First-principles data

formula  space group  case  functional  κ-weighted median phonon group velocity for transport along the most conductive direction [km/s]  median relaxation time τ of the heat carriers in the direction of maximum thermal conductivity [ps]
tritin tetroxide  #135  calculated at 300 K  r²SCAN  2.0  31